With r2SCAN, we obtain for Mg substituting for Na in CsNaPH (space group P3m1) (1 in 9) an a of 5.041 Å, a cell length c of 5.000 Å, a mean dopant-site bond length (CN = 6) of 2.996 Å and a ΔV/V (per-atom volumes) of -0.181 %.
Calculations on In_Al (site 1 of 2) in ordered W1.5Mo1.5Al (space group Pmm2) (site fraction 1/8) with r2SCAN yield an a of 4.945 Å, a length of lattice vector b of 5.009 Å, a cell length c of 4.979 Å, a mean dopant-site bond length (CN = 12) of 2.831 Å and a ΔV/V (per-atom volumes) of 1.108 %.
Calculations on the (10-10) surface of Sr3PdSn3Bi2 (space group P-62m) (7.1 Å film) with WC (remark: doubtful: it includes the strain energy of another functional's geometry) yield an E_surf of 0.5 J/m².
With HSEsol, we obtain for SrLaAuGe (space group F-43m) an average DOS within approximately ±0.4 eV of the Fermi level of 0.232 states/eV per atom.
Calculations on a sheet of Hf3SnSe8 (space group P2/m) (1 layer) with r2SCAN+D3(BJ) yield an electron affinity (EA) of 5.8 eV.
Calculations on Heusler TiNi2Al (1 1 0) (6.2-Å-thick slab) with r2SCAN yield an E_surf of 2.0 J/m².
Calculations on Ag8Zn2Ga (space group C2/m) with r2SCAN yield a volume of 17 A^3/atom.
Calculations on a (110) surface slab of Ti2VSn (thickness: approx. 12 Å, indexing: ordered cell, substitution: Ge for outermost Sn) with PBEsol yield an average DOS within approximately ±0.2 eV of the Fermi level of 1.031 states/eV per atom, a spin polarization around the Fermi energy of -20.86 % and a highest spin moment of any atom of 1.225 Bohr magnetons.